DFT results

compound  system  functional  A(¹³C) principal value (smallest in magnitude) [MHz]  ¹³C hyperfine principal value A2 (intermediate in magnitude) [MHz]  principal ¹³C hyperfine coupling constant of largest magnitude [MHz]  core-polarization correction to the ¹³C Fermi-contact hyperfine coupling [MHz]
4H-SiC  vanadium-on-Si substitution adjacent to interstitial H, 4H polytype, charge +1, spin 1/2, on the quasi-cubic site of Si, about C1 symmetry, nucleus: C with 3 Si at 1.86 Å and 1 V at 1.98 Å, 1.98 Å from the atom with the most spin  HSE06  -4.63  -15.5  -17.4  -1.28